Computed values

Fe substituting for Co in CoPtGe2 (P21/m) (1 in 8) was studied in vdW-DF2 (remark: doubtful: it includes the strain energy of another functional's geometry), where its substitutional energy equals 0.35 eV.